Relaxed structures from a DFT study of interstitial O near the interface of Al2O3 on Al0.25Ga0.75N(0001)

They can include metastable forms and reference structures, such as a clean host or a free molecule. Learned potentials proposed many of the starting structures, and made any amorphous part.

A periodic cell (Al71Ga56H4N75O80, charge -2), relaxed in r2SCAN:
286
Lattice="11.4785 0 0 -0.4415 11.47 0 -0.3357 -0.4538 23.5157" pbc="T T T"
N 3.49 0.89 0.021
N 5.581 3.178 0.049
N 8.72 2.401 0.147
N 2.528 4.002 0.127
N 10.949 4.801 0.098
N 7.842 5.496 0.069
N 0.803 10.099 0.062
N 0.355 1.686 0.193
N 4.714 6.294 0.189
N 6.924 8.597 0.19
N 6.535 0.166 0.317
N 1.738 7.087 0.27
N 10.042 7.85 0.315
N 3.955 9.337 0.254
N 9.114 10.926 0.325
Al 5.173 1.461 0.73
Ga 2.181 2.181 0.724
Ga 10.473 3.014 0.738
Ga 7.345 3.72 0.689
Ga 4.325 4.468 0.761
Ga 1.217 5.259 0.797
Ga 9.573 6.006 0.8
Ga 6.535 6.766 0.778
Al 3.49 7.577 0.833
Ga 0.354 8.356 0.844
Ga 2.568 10.625 0.758
Ga 10.955 11.342 0.805
Al 8.282 0.721 0.878
Ga 8.67 9.094 0.896
Al 5.667 9.838 0.865
N 5.164 1.388 2.671
N 2.145 2.163 2.696
N 10.505 2.968 2.693
N 7.39 3.724 2.686
N 4.308 4.489 2.721
N 1.229 5.303 2.749
N 6.514 6.796 2.731
N 3.39 7.557 2.721
N 5.654 9.889 2.749
N 2.545 10.662 2.719
N 10.94 11.366 2.746
N 8.231 0.679 2.755
N 9.602 6.013 2.755
N 0.386 8.303 2.785
N 8.717 9.086 2.812
Al 6.493 0.179 3.345
Al 3.436 0.925 3.337
Ga 0.354 1.694 3.348
Ga 5.629 3.191 3.32
Ga 2.539 3.973 3.338
Ga 8.725 2.472 3.354
Ga 10.938 4.744 3.374
Ga 7.822 5.5 3.36
Ga 4.743 6.282 3.354
Al 1.676 7.043 3.37
Ga 10.062 7.803 3.385
Ga 6.944 8.574 3.411
Ga 3.861 9.357 3.353
Ga 0.801 10.109 3.398
Ga 9.153 10.886 3.394
N 6.506 0.168 5.239
N 3.398 0.881 5.247
N 0.294 1.709 5.298
N 8.767 2.466 5.308
N 5.633 3.205 5.272
N 2.529 3.965 5.283
N 10.909 4.696 5.326
N 7.795 5.538 5.309
N 4.782 6.308 5.303
N 1.655 7.029 5.262
N 10.024 7.829 5.332
N 3.828 9.373 5.3
N 0.816 10.113 5.34
N 9.156 10.824 5.34
N 6.975 8.55 5.357
Ga 8.268 0.667 5.931
Ga 5.166 1.423 5.912
Ga 2.085 2.174 5.932
Al 10.489 2.948 5.943
Ga 7.399 3.727 5.928
Ga 4.306 4.499 5.891
Ga 1.206 5.248 5.943
Ga 9.59 6.015 5.93
Al 6.513 6.796 5.926
Ga 3.415 7.566 5.935
Al 8.718 9.071 5.942
Ga 5.62 9.858 5.931
Al 2.541 10.618 5.934
Ga 11.375 -0.097 5.958
Ga 0.338 8.311 5.951
N 10.48 2.885 7.841
N 4.248 4.485 7.813
N 6.511 6.791 7.806
N 8.73 9.076 7.829
N 2.555 10.588 7.828
N -0.077 -0.077 7.904
N 8.264 0.685 7.878
N 5.152 1.441 7.855
N 2.039 2.192 7.889
N 7.423 3.692 7.872
N 1.227 5.214 7.894
N 9.6 5.998 7.862
N 3.414 7.602 7.878
N 0.338 8.292 7.894
N 5.565 9.864 7.87
Ga 6.482 0.18 8.531
Ga 3.391 0.908 8.513
Al 0.309 1.664 8.523
Al 8.729 2.429 8.459
Ga 5.6 3.244 8.467
Al 2.543 3.948 8.452
Ga 10.896 4.704 8.516
Ga 7.823 5.518 8.497
Ga 4.738 6.272 8.46
Ga 1.665 7.017 8.544
Ga 10.04 7.777 8.522
Ga 6.935 8.598 8.482
Al 3.84 9.355 8.496
Ga 0.792 10.076 8.548
Ga 9.176 10.863 8.507
N 8.758 2.425 10.327
N 2.596 3.914 10.298
N 5.59 3.297 10.382
N 7.809 5.528 10.44
N 4.744 6.272 10.359
N 6.903 8.685 10.398
N 3.831 9.394 10.379
N 9.2 10.858 10.436
N 6.434 0.205 10.49
N 3.371 0.877 10.484
N 0.268 1.639 10.463
N 10.853 4.664 10.46
N 1.674 6.983 10.515
N 10.042 7.746 10.461
N 0.831 10.028 10.502
Ga 7.401 3.704 10.926
Ga 5.114 1.555 11.048
Ga 2.045 2.2 10.978
Al 10.432 2.899 11.014
Ga 1.265 5.13 10.979
Ga 3.478 7.575 11.029
Ga 8.713 9.09 11.011
Ga 8.266 0.658 11.089
Ga 6.465 6.801 11.071
Al 5.556 9.902 11.058
Al 2.539 10.584 11.123
Ga -0.083 -0.21 11.203
Al 4.402 4.61 11.201
Ga 9.544 5.992 11.192
Ga 0.325 8.233 11.157
H 8.343 0.55 12.617
O 3.229 4.752 12.6
O 7.541 3.191 12.722
O 5.577 4.988 12.709
O 6.616 7.516 12.741
O 4.77 2.324 12.825
O 0.719 4.984 12.753
O 3.905 7.455 12.807
O 9.083 9.02 12.832
O 5.224 9.966 12.778
O 10.415 2.853 12.855
O 2.523 10.774 12.884
O 1.849 2.439 12.95
O 8.986 6.171 13.022
O 0.216 7.911 13.043
O -0.266 10.784 13.019
Al 3.355 3.206 13.453
Al 0.472 3.434 13.618
Al 5.992 3.514 13.586
Al 8.146 7.743 13.589
Al 5.258 8.33 13.726
Al 8.87 2.829 13.808
Al 4.074 5.896 13.766
Al 0.815 6.403 13.807
Al 10.586 9.245 13.955
Al 4.012 10.794 13.961
Al 1.205 11.148 14.234
O 8.726 1.295 14.685
O 2.362 6.215 14.681
O 5.557 0.493 14.77
O 4.247 3.998 14.794
O -0.392 5.678 14.828
Al 9.316 5.791 14.788
O 6.945 8.61 14.813
O 5.09 6.804 14.929
O 4.244 9.311 14.92
O 9.486 7.681 15.03
O 0.493 0.845 15.072
O 6.75 2.973 15.125
O 9.107 4.014 15.062
O 0.657 9.62 15.116
O 3.156 0.162 15.171
O 9.469 10.223 15.155
Al 10.215 0.455 15.275
O 0.746 3.428 15.362
Al 7.04 1.116 15.452
O 7.538 5.882 15.565
Al 7.991 9.578 15.879
Al 6.465 7.253 16.002
Al 7.549 4.186 16.224
Al 4.477 0.731 16.296
Al -0.154 4.816 16.382
Al 2.329 6.361 16.435
O 7.252 11.047 16.442
Al 0.566 1.983 16.538
Al 4.406 3.971 16.558
Al 4.015 9.044 16.593
O 10.352 1.285 16.806
O 2.483 8.118 16.778
Al 0.982 9.154 16.772
O 9.716 5.758 16.945
Al 9.592 7.53 16.933
O 3.8 2.345 16.988
O 6.121 1.373 17.051
O 0.804 6.041 17.136
O 7.962 8.243 17.07
O 5.974 4.468 17.267
O 3.325 5.181 17.327
O 5.291 7.943 17.256
O 10.817 8.769 17.336
O 4.042 10.662 17.367
O -0.21 3.429 17.564
O 8.514 3.718 17.701
Al 7.141 0.337 17.95
O 1.549 1.373 17.983
Al 9.634 2.396 17.961
O 1.588 9.849 18.362
Al 9.081 5.279 18.615
O 8.497 1.128 18.659
Al 3.244 2.253 18.69
O 9.731 7.185 18.982
Al 5.072 7.596 18.968
Al 10.286 9.202 19.011
Al 1.538 -0.051 19.095
Al 5.892 4.559 19.073
O 5.936 10.755 19.15
O 2.114 3.614 19.191
Al 2.93 5.245 19.231
Al 4.118 10.611 19.223
O -0.613 10.94 19.175
Al 0.293 3.38 19.334
O 3.766 8.762 19.315
O 8.707 10.048 19.257
O 4.663 5.936 19.373
O 3.411 0.572 19.459
O 10.578 2.07 19.495
O 4.782 3.192 19.499
O 10.647 4.856 19.55
O 1.736 6.604 19.456
Al 1.973 8.407 19.534
Al 9.857 0.398 19.562
O 7.53 5.136 19.607
Al -0.136 6.6 19.694
Al 7.125 9.613 19.721
O 6.509 8.021 19.82
O 0.161 8.472 19.975
O 1.59 -0.311 21.022
O 6.71 1.998 21.214
O 0.56 3.523 21.221
O 3.046 5.029 21.184
O 4 10.573 21.207
O 9.301 0.54 21.297
Al 5.214 2.849 21.387
O 5.792 4.663 21.424
O 2.068 8.635 21.367
Al 3.188 0.402 21.548
O 3.421 2.216 21.461
O 8.934 3.769 21.477
Al 7.587 5.045 21.529
O 10.857 6.309 21.476
O 7.238 9.68 21.504
O 8.023 6.842 21.62
O 4.833 7.572 21.612
O 10.028 9.209 21.621
Al 0.488 9.538 21.623
Al 10.602 4.48 21.68
Al 8.33 2.042 21.764
Al 2.247 3.556 21.76
Al 4.47 5.819 21.824
Al 6.633 7.999 21.757
Al 3.692 8.95 21.899
Al 9.641 7.465 21.996
Al 8.75 10.402 22.019
H 0.017 1.208 22.687
H 6.223 -0.307 22.806
H 1.359 6.652 22.765

A periodic cell (Al71Ga56H4N75O80, charge -2), relaxed in r2SCAN:
286
Lattice="11.4785 0 0 -0.4415 11.47 0 -0.3357 -0.4538 23.5157" pbc="T T T"
N 3.495 0.888 0.018
N 5.583 3.179 0.046
N 2.533 3.996 0.123
N 10.953 4.801 0.096
N 7.852 5.496 0.074
N 0.802 10.098 0.057
N 0.357 1.686 0.191
N 8.727 2.399 0.151
N 4.718 6.294 0.202
N 6.928 8.594 0.184
N 6.538 0.166 0.316
N 1.741 7.085 0.268
N 10.048 7.847 0.304
N 3.958 9.334 0.26
N 9.115 10.921 0.32
Al 5.175 1.46 0.732
Ga 2.182 2.179 0.725
Ga 10.478 3.015 0.742
Ga 7.354 3.721 0.693
Ga 4.324 4.469 0.765
Ga 1.22 5.256 0.794
Ga 9.58 6.005 0.801
Ga 6.543 6.764 0.783
Al 3.491 7.576 0.839
Ga 0.357 8.356 0.841
Ga 2.567 10.625 0.756
Ga 10.955 11.343 0.801
Al 8.286 0.72 0.878
Ga 8.675 9.089 0.89
Al 5.673 9.838 0.864
N 5.164 1.395 2.673
N 2.145 2.168 2.696
N 10.507 2.973 2.695
N 7.39 3.728 2.688
N 4.308 4.492 2.721
N 1.231 5.306 2.746
N 6.515 6.8 2.734
N 3.39 7.561 2.724
N 5.656 9.895 2.746
N 2.545 10.672 2.715
N 10.939 11.376 2.742
N 8.232 0.684 2.755
N 9.604 6.016 2.753
N 0.386 8.31 2.781
N 8.717 9.092 2.806
Al 6.494 0.186 3.346
Al 3.434 0.933 3.341
Ga 5.629 3.198 3.327
Ga 2.54 3.977 3.341
Ga 3.861 9.365 3.347
Ga 0.355 1.702 3.356
Ga 8.727 2.478 3.357
Ga 10.941 4.749 3.377
Ga 7.825 5.505 3.363
Ga 4.743 6.285 3.355
Al 1.674 7.047 3.37
Ga 10.059 7.808 3.379
Ga 6.945 8.58 3.41
Ga 0.8 10.12 3.391
Ga 9.155 10.892 3.393
N 6.505 0.18 5.24
N 3.391 0.897 5.252
N 0.296 1.725 5.309
N 8.767 2.479 5.31
N 5.628 3.22 5.279
N 2.53 3.975 5.284
N 10.908 4.706 5.327
N 7.794 5.547 5.311
N 4.78 6.315 5.303
N 1.648 7.037 5.259
N 10.012 7.84 5.32
N 3.823 9.388 5.288
N 0.812 10.135 5.329
N 9.157 10.839 5.339
N 6.971 8.561 5.355
Ga 8.27 0.682 5.932
Ga 5.161 1.436 5.912
Ga 7.398 3.737 5.931
Ga 4.299 4.511 5.907
Ga 1.206 5.251 5.948
Ga 9.591 6.026 5.93
Al 6.509 6.805 5.925
Ga 3.413 7.581 5.922
Ga 0.326 8.333 5.924
Al 8.716 9.087 5.937
Ga 5.611 9.867 5.925
Al 2.537 10.63 5.931
Ga 11.375 -0.08 5.968
Ga 2.084 2.195 5.955
Al 10.488 2.962 5.956
N 4.239 4.503 7.838
N 6.503 6.806 7.806
N 0.309 8.333 7.848
N 8.725 9.103 7.824
N 2.55 10.6 7.822
N -0.078 -0.049 7.918
N 8.265 0.708 7.88
N 5.142 1.457 7.852
N 2.039 2.227 7.922
N 10.477 2.904 7.855
N 7.416 3.705 7.876
N 1.23 5.215 7.894
N 9.6 6.013 7.86
N 3.407 7.622 7.854
N 5.554 9.873 7.862
Ga 6.478 0.191 8.504
Ga 3.38 0.915 8.515
Al 0.308 1.693 8.55
Al 8.729 2.452 8.474
Ga 5.596 3.255 8.469
Al 2.541 3.977 8.511
Ga 10.903 4.726 8.539
Ga 7.822 5.532 8.491
Ga 4.72 6.307 8.461
Ga 1.633 7.051 8.479
Ga 10.037 7.798 8.512
Ga 6.935 8.618 8.455
Al 3.827 9.361 8.511
Ga 0.79 10.089 8.547
Ga 9.173 10.886 8.513
N 8.746 2.458 10.349
N 6.435 0.202 10.445
N 5.568 3.299 10.394
N 2.628 3.946 10.406
N 7.792 5.548 10.432
N 4.726 6.287 10.368
N 1.584 7.045 10.365
N 10.02 7.769 10.445
N 6.909 8.704 10.377
N 3.825 9.395 10.392
N 3.363 0.876 10.474
N 0.285 1.678 10.492
N 10.855 4.685 10.471
N 0.832 10.052 10.504
N 9.191 10.888 10.456
Ga 7.381 3.726 10.924
Ga 5.117 1.526 11.017
Ga 2.077 2.206 11.042
Ga 6.463 6.87 10.988
Ga 8.717 9.105 11.009
Al 5.557 9.9 11.005
Ga 8.244 0.683 11.079
Al 10.432 2.927 11.067
Al 4.322 4.597 11.092
Ga 1.288 5.198 11.102
Ga 3.356 7.503 11.103
Al 2.549 10.584 11.121
Ga -0.075 -0.186 11.186
Ga 9.553 5.997 11.169
Ga 0.313 8.239 11.152
O 2.525 5.962 12.421
H 8.212 0.641 12.611
O 6.692 7.383 12.727
O 4.785 2.038 12.835
O 7.362 3.377 12.753
O 0.57 4.648 12.808
O 4.875 4.813 12.8
O 4.051 7.754 12.795
O 9.106 8.986 12.823
O 5.457 10.009 12.761
O 10.319 2.681 12.881
O 2.634 10.822 12.926
O 1.923 2.26 12.995
O 9.08 6.13 13.014
O 0.271 7.835 13.037
O -0.208 10.722 12.989
Al 5.723 3.438 13.636
Al 8.217 7.664 13.571
Al 0.458 3.138 13.678
Al 1.025 6.192 13.664
Al 3.865 6.169 13.667
Al 5.43 8.344 13.717
Al 8.726 2.843 13.793
Al 4.224 10.733 13.824
Al 10.629 9.168 13.93
Al 3.401 2.112 13.983
Al 1.604 -0.267 14.176
O 8.671 1.274 14.666
O 5.512 0.464 14.83
Al 9.461 5.766 14.763
O 2.432 6.122 14.829
O 6.992 8.574 14.779
O 4.21 3.448 14.867
O -0.243 5.753 14.876
O 5.102 6.796 14.867
O 4.309 9.359 14.908
O 0.405 0.915 14.957
O 9.152 4.005 15.031
O 9.533 7.673 15.01
O 3.062 0.709 15.059
O 6.791 2.945 15.082
O 9.51 10.206 15.127
Al 10.162 0.456 15.239
O 0.776 9.733 15.161
O 0.77 3.378 15.409
Al 7.035 1.098 15.454
O 7.567 5.872 15.535
Al 8.035 9.545 15.853
Al 6.47 7.208 15.969
Al 7.574 4.181 16.176
Al 4.489 0.764 16.372
Al -0.104 4.79 16.38
O 7.256 11.004 16.413
Al 2.307 6.313 16.545
Al 0.537 1.951 16.559
Al 4.374 3.876 16.581
Al 4.021 9.011 16.56
O 10.328 1.242 16.793
O 2.486 8.091 16.786
Al 1.006 9.16 16.794
O 9.741 5.727 16.912
Al 9.616 7.498 16.916
O 7.986 8.217 17.042
O 6.146 1.349 17.055
O 3.827 2.287 17.169
O 5.965 4.428 17.225
O 5.299 7.92 17.228
O 0.805 5.961 17.297
O 10.84 8.748 17.317
O 3.955 10.657 17.315
O 3.33 5.109 17.367
O -0.231 3.394 17.574
O 8.51 3.695 17.674
Al 7.165 0.288 17.931
O 1.498 1.316 17.978
Al 9.628 2.37 17.954
O 1.6 9.834 18.389
Al 9.094 5.249 18.588
O 8.492 1.1 18.656
Al 3.312 2.255 18.846
O 9.745 7.158 18.944
Al 5.081 7.574 18.948
Al 5.915 4.546 19.035
Al 10.281 9.161 19.002
Al 1.517 -0.069 19.104
O 5.911 10.707 19.097
O 2.119 3.576 19.248
O 8.694 10.019 19.229
Al 4.092 10.579 19.209
O -0.624 10.896 19.195
Al 0.287 3.344 19.338
Al 2.955 5.212 19.267
O 3.774 8.741 19.291
O 4.688 5.915 19.363
O 3.409 0.541 19.482
O 10.567 2.038 19.497
O 10.644 4.824 19.548
O 1.788 6.587 19.501
Al 9.852 0.369 19.56
O 4.821 3.198 19.551
O 7.542 5.117 19.59
Al -0.107 6.559 19.644
Al 1.982 8.387 19.552
Al 7.115 9.592 19.71
O 6.511 7.998 19.811
O 0.166 8.433 19.96
O 1.583 -0.316 21.028
O 6.716 1.979 21.232
O 0.551 3.498 21.231
O 3.074 5.005 21.199
O 4.006 10.55 21.202
O 9.294 0.521 21.293
O 3.423 2.201 21.438
Al 5.239 2.857 21.433
O 2.071 8.639 21.372
Al 3.192 0.381 21.549
O 8.934 3.759 21.478
O 5.812 4.67 21.459
Al 7.598 5.041 21.525
O 10.866 6.294 21.451
O 7.233 9.67 21.49
O 8.032 6.835 21.609
O 4.834 7.563 21.611
O 10.028 9.196 21.605
Al 0.482 9.531 21.618
Al 10.602 4.473 21.674
Al 8.339 2.031 21.768
Al 2.243 3.54 21.755
Al 4.485 5.811 21.845
Al 6.636 7.986 21.753
Al 3.696 8.939 21.911
Al 9.655 7.449 21.983
Al 8.747 10.386 22.016
H 0.02 1.212 22.685
H 6.226 -0.303 22.805
H 1.363 6.651 22.763

A periodic cell (Al71Ga56H4N75O80), relaxed in HSE06:
286
Lattice="11.4785 0 0 -0.4415 11.47 0 -0.3357 -0.4538 23.5157" pbc="T T T"
N 3.489 0.889 0.023
N 5.574 3.182 0.051
N 2.528 4.001 0.127
N 10.948 4.797 0.119
N 7.838 5.497 0.076
N 0.801 10.095 0.069
N 0.355 1.685 0.207
N 8.719 2.401 0.159
N 4.708 6.292 0.211
N 6.918 8.596 0.195
N 6.531 0.166 0.326
N 1.733 7.083 0.288
N 10.038 7.848 0.33
N 3.946 9.332 0.261
N 9.112 10.925 0.333
Al 5.17 1.462 0.733
Ga 2.181 2.181 0.729
Ga 7.343 3.72 0.692
Ga 10.472 3.008 0.752
Ga 4.318 4.466 0.773
Ga 1.219 5.256 0.808
Ga 9.568 6.003 0.808
Ga 6.534 6.766 0.785
Ga 2.565 10.626 0.763
Ga 10.954 11.341 0.81
Al 8.278 0.72 0.884
Al 3.484 7.576 0.851
Ga 0.353 8.355 0.854
Ga 8.664 9.096 0.9
Al 5.661 9.838 0.868
N 5.162 1.396 2.679
N 2.145 2.169 2.706
N 10.505 2.969 2.705
N 7.386 3.726 2.693
N 4.306 4.491 2.735
N 6.511 6.799 2.741
N 3.391 7.56 2.739
N 2.544 10.668 2.725
N 8.231 0.682 2.763
N 1.231 5.301 2.763
N 9.602 6.014 2.763
N 0.386 8.307 2.795
N 8.716 9.089 2.817
N 5.65 9.892 2.754
N 10.941 11.369 2.752
Al 6.491 0.184 3.341
Al 3.435 0.929 3.339
Ga 0.354 1.696 3.349
Ga 5.628 3.195 3.326
Ga 2.541 3.975 3.35
Ga 8.724 2.475 3.351
Ga 10.937 4.746 3.375
Ga 7.822 5.503 3.355
Ga 4.743 6.282 3.358
Al 1.674 7.045 3.374
Ga 10.061 7.806 3.379
Ga 6.944 8.579 3.405
Ga 3.859 9.365 3.351
Ga 0.802 10.114 3.398
Ga 9.154 10.889 3.389
N 6.507 0.178 5.243
N 3.397 0.892 5.257
N 0.298 1.715 5.306
N 8.769 2.472 5.311
N 5.632 3.216 5.29
N 2.533 3.973 5.308
N 10.909 4.702 5.334
N 7.8 5.543 5.308
N 4.784 6.31 5.32
N 1.656 7.034 5.273
N 10.028 7.835 5.33
N 3.829 9.382 5.303
N 0.818 10.123 5.344
N 9.161 10.835 5.341
N 6.978 8.562 5.356
Ga 8.273 0.674 5.918
Ga 5.165 1.43 5.906
Ga 2.08 2.18 5.934
Al 10.491 2.952 5.936
Ga 7.408 3.734 5.915
Ga 4.308 4.505 5.904
Ga 1.201 5.255 5.936
Ga 9.59 6.026 5.915
Al 6.523 6.805 5.907
Ga 3.418 7.577 5.92
Ga 0.339 8.323 5.936
Al 8.726 9.081 5.924
Ga 5.62 9.867 5.914
Al 2.543 10.627 5.928
Ga 11.378 -0.089 5.953
N 10.485 2.893 7.847
N 6.532 6.81 7.793
N 8.749 9.091 7.818
N 2.561 10.603 7.831
N -0.069 -0.069 7.907
N 8.27 0.694 7.876
N 5.149 1.454 7.861
N 2.035 2.21 7.909
N 7.437 3.702 7.868
N 4.252 4.496 7.865
N 1.217 5.224 7.906
N 9.6 6.014 7.855
N 3.423 7.612 7.877
N 0.343 8.306 7.887
N 5.572 9.875 7.862
Al 8.739 2.433 8.447
Ga 5.631 3.242 8.449
Al 2.532 3.963 8.425
Ga 4.765 6.306 8.421
Ga 6.957 8.627 8.428
Ga 6.487 0.192 8.505
Ga 3.386 0.922 8.509
Al 0.305 1.666 8.528
Ga 10.871 4.709 8.489
Ga 7.831 5.525 8.472
Ga 1.669 7.038 8.507
Ga 10.051 7.789 8.504
Al 3.847 9.369 8.477
Ga 0.801 10.086 8.534
Ga 9.183 10.876 8.491
N 8.784 2.422 10.328
N 2.285 3.851 10.316
N 4.853 6.351 10.331
N 5.688 3.278 10.379
N 7.791 5.543 10.429
N 6.954 8.747 10.362
N 3.845 9.393 10.374
N 9.203 10.867 10.432
N 6.439 0.215 10.462
N 3.368 0.892 10.486
N 0.235 1.611 10.481
N 10.76 4.682 10.459
N 1.685 6.993 10.486
N 10.061 7.753 10.455
N 0.848 10.031 10.502
Ga 7.486 3.689 10.926
Ga 1.07 5.217 10.901
Ga 5.122 1.547 11.037
Al 10.438 2.898 11.036
Ga 6.56 6.952 10.965
Ga 3.496 7.564 10.992
Ga 8.757 9.111 11.004
Al 5.58 9.921 10.995
Ga 8.267 0.659 11.062
Ga 1.988 2.102 11.073
Al 4.794 4.705 11.146
Al 2.556 10.586 11.11
Ga 9.505 6.02 11.187
Ga 0.343 8.247 11.151
Ga -0.53 11.247 11.181
O 3.171 4.246 11.389
H 8.321 0.635 12.601
O 0.996 4.957 12.72
O 6.628 7.435 12.729
O 5.312 9.936 12.733
O 7.422 3.298 12.754
O 3.912 7.448 12.786
O 9.101 8.98 12.825
O 4.8 2.047 12.859
O 10.423 2.929 12.869
O 5.136 4.881 12.889
O 2.587 10.79 12.899
O 1.87 2.352 12.992
O 8.993 6.14 13.022
O -0.234 10.735 12.994
O 0.256 7.872 13.052
Al 0.531 3.478 13.646
Al 8.175 7.693 13.581
Al 5.797 3.372 13.663
Al 5.326 8.332 13.71
Al 8.813 2.842 13.782
Al 4.077 6.025 13.836
Al 0.84 6.353 13.79
Al 4.156 10.779 13.851
Al 3.368 2.179 13.955
Al 10.602 9.204 13.954
Al 1.159 11.161 14.179
O 8.733 1.277 14.64
O 2.438 6.122 14.626
O -0.377 5.461 14.677
O 5.597 0.408 14.829
O 4.165 3.562 14.823
Al 9.33 5.738 14.807
O 6.982 8.6 14.779
O 4.239 9.339 14.87
O 3.168 0.681 14.956
O 5.113 6.847 14.961
O 9.57 7.636 15.008
O 0.479 0.808 15.08
O 6.741 2.91 15.124
O 9.054 3.979 15.064
O 0.763 9.657 15.124
O 9.511 10.204 15.129
Al 10.206 0.448 15.278
O 0.82 3.367 15.387
Al 7.093 1.079 15.462
O 7.531 5.87 15.559
Al 8.043 9.555 15.859
Al 6.532 7.273 16.032
Al 7.531 4.156 16.209
Al -0.121 4.766 16.342
Al 4.558 0.753 16.358
Al 2.375 6.336 16.405
O 7.319 11.026 16.434
Al 0.567 1.95 16.566
Al 4.375 3.864 16.579
Al 4.041 9.031 16.556
O 2.528 8.093 16.714
O 10.338 1.293 16.794
Al 1.005 9.105 16.772
O 9.747 5.713 16.863
O 0.781 6.122 16.923
Al 9.646 7.487 16.933
O 7.996 8.196 17.011
O 6.18 1.333 17.056
O 3.839 2.266 17.117
O 5.949 4.415 17.239
O 5.328 7.975 17.248
O 3.297 5.114 17.285
O 10.823 8.777 17.31
O 3.97 10.664 17.304
O -0.188 3.424 17.561
O 8.513 3.709 17.686
Al 7.191 0.291 17.955
O 1.536 1.336 17.998
Al 9.636 2.393 17.967
O 1.58 9.804 18.359
Al 9.087 5.255 18.582
O 8.511 1.117 18.668
Al 3.266 2.236 18.795
O 9.737 7.142 18.896
Al 5.07 7.594 18.96
Al 10.29 9.211 18.988
Al 1.537 -0.083 19.099
Al 5.891 4.551 19.058
O 5.917 10.709 19.101
O 2.115 3.599 19.212
Al 2.934 5.227 19.244
O 8.696 10.029 19.235
Al 4.096 10.577 19.218
O -0.619 10.929 19.182
Al 0.29 3.38 19.345
O 4.654 5.927 19.308
O 3.747 8.741 19.279
O 1.697 6.572 19.383
O 3.408 0.531 19.471
O 10.581 2.069 19.492
O 4.787 3.197 19.53
O 10.648 4.853 19.515
Al 1.954 8.375 19.539
Al 9.865 0.399 19.579
O 7.53 5.126 19.585
Al -0.17 6.585 19.707
Al 7.12 9.603 19.735
O 6.497 8.016 19.824
O 0.133 8.442 19.97
O 1.591 -0.343 21.02
O 6.71 2.007 21.229
O 0.553 3.541 21.224
O 3.049 5.037 21.179
O 3.988 10.537 21.199
O 9.295 0.534 21.301
O 3.407 2.204 21.438
Al 5.219 2.858 21.416
O 5.789 4.681 21.428
O 2.053 8.595 21.359
O 8.932 3.77 21.483
Al 7.585 5.046 21.523
O 10.819 6.295 21.469
O 7.236 9.675 21.506
Al 3.185 0.378 21.553
O 8.015 6.842 21.618
O 4.821 7.56 21.608
O 10.023 9.2 21.63
Al 0.479 9.522 21.633
Al 10.592 4.471 21.714
Al 8.327 2.042 21.778
Al 2.244 3.558 21.758
Al 6.622 7.993 21.765
Al 4.466 5.814 21.859
Al 3.674 8.928 21.909
Al 9.625 7.463 22.018
Al 8.747 10.398 22.029
H 0.014 1.208 22.703
H 6.22 -0.309 22.818
H 1.367 6.653 22.785
